Calculated properties

Formula	Space group	Method	Result	measured
Ca1 O10 V4	Pmm2	r²SCAN+U	vibrational entropy S_vib at T = 50 K 16 J/(mol K)	-
SbO2F	Cc	r²SCAN	vibrational entropy S_vib at T = 50 K 3.6 J/(mol K)	-
F5 O1 V2	P1	r²SCAN+U	vibrational entropy S_vib at T = 50 K 8.0 J/(mol K)	-
(NH₄)₂C₂O₄·H₂O	P2₁2₁2	r²SCAN+rVV10	vibrational entropy S_vib at T = 50 K 17 J/(mol K)	-
tellurium(VI) oxide (TeO3)	C2/m	r²SCAN+rVV10	vibrational entropy S_vib at T = 50 K 5.6 J/(mol K)	-
Bi6 Pb1 Te10	R-3m	r²SCAN+rVV10	vibrational entropy S_vib at T = 50 K 190 J/(mol K); vibrational entropy S_vib at T = 100 K 420 J/(mol K); vibrational entropy S_vib at T = 200 K 694 J/(mol K); vibrational entropy S_vib at T = 298 K 860 J/(mol K); vibrational entropy S_vib at T = 600 K 1154 J/(mol K); vibrational entropy S_vib at T = 1000 K 1370 J/(mol K)	standard entropy = 922 J/(mol K) (298 K)
C4 Ti3 V1	Cmmm	r²SCAN	vibrational entropy S_vib at T = 50 K 1.6 J/(mol K)	-
O7 Si2 V1 Zr1	C2	r²SCAN+U	vibrational entropy S_vib at T = 50 K 7 J/(mol K)	-
RuP3O9	P-1	r²SCAN	vibrational entropy S_vib at T = 50 K 12 J/(mol K)	-
Ba1 O8 P2 Pt1	C2/m	r²SCAN	vibrational entropy S_vib at T = 50 K 20 J/(mol K)	-
Ca1 La1 O4	Cm	r²SCAN	vibrational entropy S_vib at T = 50 K 11.4 J/(mol K)	-
MnAsO₄·H₂O	C2/c	r²SCAN+U	vibrational entropy S_vib at T = 50 K 7.2 J/(mol K)	-
Cl2 Co2 O4 Sr3	I4/mmm	r²SCAN+U	vibrational entropy S_vib at T = 50 K 21 J/(mol K); vibrational entropy S_vib at T = 100 K 86 J/(mol K); vibrational entropy S_vib at T = 200 K 210 J/(mol K); vibrational entropy S_vib at T = 298 K 301 J/(mol K); vibrational entropy S_vib at T = 600 K 481 J/(mol K); vibrational entropy S_vib at T = 1000 K 618 J/(mol K)	-